DFT results

W2CoPt5 [Amm2] was studied in EAM (force field), where its transverse speed of sound in a polycrystal equals 1.452 km/s and its elastic Debye temperature equals 197.4 K.

Within MACE-MPA-0 (machine-learned potential), ordered EuRhAl<sub>4</sub>Si<sub>0.5</sub>Ge<sub>1.5</sub> [I4mm, no. 107] is found to have a transverse speed of sound in a polycrystal of 2.766 km/s and an elastic Debye temperature of 345.8 K.

strontium magnesium pyrophosphate [C2, no. 5] was studied in SevenNet-0+D3(BJ) (machine-learned potential), where its transverse speed of sound in a polycrystal equals 3.582 km/s and its elastic Debye temperature equals 516.0 K.

Hf<sub>5</sub>Mn<sub>4</sub>Fe intermetallic [P4/mmm, no. 123] was studied in DFT (PBEsol), where its transverse speed of sound in a polycrystal equals 2.381 km/s and its elastic Debye temperature equals 320.3 K.

Within MACE-MPA-0 (machine-learned potential), Hf<sub>5</sub>ScRu<sub>4</sub>Ni<sub>2</sub> intermetallic [I4/mmm, no. 139] is found to have a transverse speed of sound in a polycrystal of 2.329 km/s and an elastic Debye temperature of 303.8 K.

Within PET-MAD-S 1.6 (machine-learned potential), the yttrium bismuth molybdenum nitride YBiMo<sub>2</sub>N<sub>6</sub> [C2/c, no. 15] is found to have a transverse speed of sound in a polycrystal of 2.421 km/s and an elastic Debye temperature of 322.0 K.

Within EAM (force field), CoNiCu5 [C2/c] is found to have a transverse speed of sound in a polycrystal of 2.585 km/s and an elastic Debye temperature of 379.8 K.

ZrNbFe<sub>3</sub>Co intermetallic [R3m, no. 160] was studied in PET-OMat-S (machine-learned potential) (remark: not the ground state), where its transverse speed of sound in a polycrystal equals 2.709 km/s and its elastic Debye temperature equals 377.3 K.